Computed values

HISS gives H interstitial near the amorphous ZrO2/amorphous Al2O3 interface (host a-Al2O3, depth from interface 2: 1.4 Å, bonded neighbors: 1 O at q = +1, 1 Zr at q = -1) (remark: one site in one model; a metastable level in HSE06; includes a wider rearrangement of the stack; the H stays a proton, with its electrons on the stack's own atoms; its depth differs with its charge; the same calculation in HSE06 missed its lab check) an ε(+1/0) − E_VBM, a-ZrO2 of 5.51 eV.
HISS predicts that an O vacancy with added H near the interface of amorphous ZrO2 on amorphous SiO2 (0.3 Å into the amorphous ZrO2 from interface 1) (remark: one site in one model; a metastable level in HSE06; the glass itself may hold the carrier; the passivant doesn't stay bonded at the defect; includes a wider rearrangement of the stack; the same calculation in HSE06 missed its lab check) has an ε(+3/+2) − E_VBM, a-ZrO2 of 5.22 eV.